At the GFN1-xTB (tight binding) level, Sn in Ia3̄ shows an energy relative to the diamond cubic phase of 62.35 meV/atom.